{"formula": "GeS10Sc2Zr3", "sg": "C2/m", "xc": "DFT-r2SCAN", "E_form [eV/atom]": -1.70}
{"formula": "TiCoAs (titanium cobalt arsenide)", "sg": "P-62m", "xc": "DFT-r2SCAN", "E_form [eV/atom]": -0.72}
{"formula": "Y9Rh4Pd23", "sg": "P4/mmm", "xc": "DFT-r2SCAN", "E_form [eV/atom]": -0.82}
{"formula": "Ra21Hg14Sb4 (radium mercury antimonide)", "sg": "Fmmm", "xc": "r²SCAN+rVV10", "E_form [eV/atom]": -0.62}
{"formula": "Y5GaTe4 (yttrium gallium telluride)", "sg": "C2/m", "xc": "r²SCAN+rVV10", "E_form [eV/atom]": -1.46}
{"formula": "Pd-Al-Sn compound Pd5Al4Sn2", "sg": "P-3m1", "xc": "DFT-r2SCAN", "E_form [eV/atom]": -0.67}
{"formula": "YHf2VO8 (yttrium hafnium vanadium oxide)", "sg": "I222", "xc": "DFT-r2SCAN", "E_form [eV/atom]": -3.47}
{"formula": "In2GaBAs4", "sg": "I-4", "xc": "DFT-HSE06", "E_form [eV/atom]": -0.21}